{"formula": "amorphous Si4O5N2", "case": "reaction Si-N + H2 → Si-H + H-N of one molecule with one Si-N bond, at one 1.73 Å bond picked as typical, with the attacked Si bonded to 2 O and 2 N, and the leaving N to 3 Si at angles of 131° and 131° to the bond", "xc": "PBE0-D3(BJ) on r2SCAN+rVV10 geometries", "remark": "not checked against measurements; a learned potential made the glass", "energy of the molecule beside the bond before it reacts (relative to the free gas and the empty glass) [eV]": -0.15}
{"formula": "Si₃₆O₇₅H₆ model of amorphous SiO₂ with a 1:6 OH-to-Si ratio", "case": "reaction Si-O + CH3OH → Si-OCH3 + H-O of one molecule with one Si-O bond, one bond selected for low ETS, r = 1.63 Å, CN(attacked Si) = 4 O, CN(leaving O) = 2 Si, θ(Si–O–Si) = 136°", "xc": "r2SCAN on r2SCAN+rVV10 geometries", "remark": "not checked against measurements; the glass is a bond-switching model; other bonds change too", "energy of the molecule beside the bond before it reacts (relative to the free gas and the empty glass) [eV]": 0.08}
{"formula": "silicon-rich amorphous SiN:H network in which H makes up 13% of the atoms (Si₅₂N₅₆H₁₆ cell)", "case": "reaction Si-Si + NH3 → Si-NH2 + H-Si of one molecule with one Si-Si bond, one representative bond, r = 2.36 Å, attacked atom Si (neighbors H ×1, N ×2, Si ×1), leaving atom Si (neighbors N ×3, Si ×1, angles to the bond 104°/107°/116°)", "xc": "rev-vdW-DF2 on r2SCAN+rVV10 geometries", "remark": "not checked against measurements; the glass is a bond-switching model", "energy of the molecule beside the bond before it reacts (relative to the free gas and the empty glass) [eV]": 0.97}
{"formula": "amorphous-phase Si₂N₂O", "case": "reaction Si-O + H2S → Si-SH + H-O of one molecule with one Si-O bond, one bond chosen as representative, 1.64 Å long, coordination 1 O + 3 N at the attacked Si and 2 Si at the leaving O, angle at that O 114°", "xc": "PBE0-D3(BJ) on r2SCAN+rVV10 geometries", "remark": "not checked against measurements; a learned potential made the glass; other bonds change too", "energy of the molecule beside the bond before it reacts (relative to the free gas and the empty glass) [eV]": 1.15}
{"formula": "P-doped silica glass (PSG, atomic P/Si = 1/8, Si₃₂P₄O₇₄ supercell)", "case": "reaction P=O + H2 → P(H)-OH of one molecule with one P=O bond, one low-product-energy P=O bond of 1.45 Å, attacked P with 4 O neighbours, its double-bonded O with 1 P neighbours", "xc": "rev-vdW-DF2 on r2SCAN+rVV10 geometries", "remark": "not checked against measurements; the glass is a bond-switching model", "energy of the molecule beside the bond before it reacts (relative to the free gas and the empty glass) [eV]": -0.09}
{"formula": "amorphous-phase Al₂SiO₅", "case": "reaction Al-O + NH3 → Al-NH2 + H-O of one molecule with one Al-O bond, single typical site: bond length 1.8 Å, Al under attack with 4 O neighbors, departing O with 3 Al neighbors and angles to the bond of 123° and 127°", "xc": "rev-vdW-DF2 on r2SCAN+rVV10 geometries", "remark": "not checked against measurements; a learned potential made the glass; other bonds change too; the search is unsure in glasses with a metal", "energy of the molecule beside the bond before it reacts (relative to the free gas and the empty glass) [eV]": 2.19}
{"formula": "amorphous-phase LaAlO₃", "case": "reaction Al-O + H2O → Al-OH + H-O of one molecule with one Al-O bond, attack on Al in one AlO4 unit, breaking a representative 1.75 Å bond to O with 2 Al and 2 La neighbors at 85°, 121° and 126° to that bond", "xc": "r2SCAN+rVV10", "remark": "not checked against measurements; a learned potential made the glass; other bonds change too; the search is unsure in glasses with a metal", "energy of the molecule beside the bond before it reacts (relative to the free gas and the empty glass) [eV]": 0.44}
{"formula": "amorphous SiOCN with 11% H (modelled as Si40O40N18C10H14)", "case": "reaction Si-O + H2S → Si-SH + H-O of one molecule with one Si-O bond, at one 1.62 Å bond picked as typical, with the attacked Si bonded to 3 O and 1 N, and the leaving O to 2 Si at an angle of 120° to the bond", "xc": "r2SCAN on r2SCAN+rVV10 geometries", "remark": "not checked against measurements; the glass is a bond-switching model", "energy of the molecule beside the bond before it reacts (relative to the free gas and the empty glass) [eV]": -0.10}
{"formula": "amorphous-phase GeSe₂", "case": "reaction Ge-Se + H2O → Ge-OH + H-Se of one molecule with one Ge-Se bond, at one 2.4 Å bond picked for a low product, with the attacked Ge bonded to 4 Se, and the leaving Se to 1 Se and 1 Ge at an angle of 108° to the bond", "xc": "PBE0-D3(BJ) on r2SCAN+rVV10 geometries", "remark": "not checked against measurements; a learned potential made the glass", "energy of the molecule beside the bond before it reacts (relative to the free gas and the empty glass) [eV]": -0.15}
{"formula": "amorphous HfAl2O5", "case": "reaction Al-O + H2 → Al-H + H-O of one molecule with one Al-O bond, at one 1.73 Å bond picked for a low product, with the attacked Al bonded to 4 O, and the leaving O to 3 Al at angles of 116° and 125° to the bond", "xc": "r2SCAN on r2SCAN+rVV10 geometries", "remark": "not checked against measurements; a learned potential made the glass; the search is unsure in glasses with a metal", "energy of the molecule beside the bond before it reacts (relative to the free gas and the empty glass) [eV]": 0.60}
{"formula": "amorphous-phase La₂Si₂O₇", "case": "reaction Si-O + NH3 → Si-NH2 + H-O of one molecule with one Si-O bond, at one 1.63 Å bond chosen for a low-energy saddle point, where the Si under attack has 4 O neighbours and the leaving O has 1 Si and 2 La, its other bonds lying at 100° and 130° to this one", "xc": "r2SCAN+rVV10", "remark": "not checked against measurements; a learned potential made the glass; other bonds change too; the search is unsure in glasses with a metal; includes a lasting rearrangement of the glass", "energy of the molecule beside the bond before it reacts (relative to the free gas and the empty glass) [eV]": -0.53}
{"formula": "BPSG with an atomic ratio B:P:Si = 3:2:14 (modeled as Si₂₈B₆P₄O₇₅)", "case": "reaction Si-O + CH3OH → Si-OCH3 + H-O of one molecule with one Si-O bond, single site chosen for low TS energy, bond length: 1.66 Å, attacked Si coordination: 4 O, leaving O coordination: 1 P + 1 Si, bond angle at that O: 123°", "xc": "r2SCAN on r2SCAN+rVV10 geometries", "remark": "not checked against measurements; the glass is a bond-switching model; other bonds change too; includes a lasting rearrangement of the glass", "energy of the molecule beside the bond before it reacts (relative to the free gas and the empty glass) [eV]": -0.23}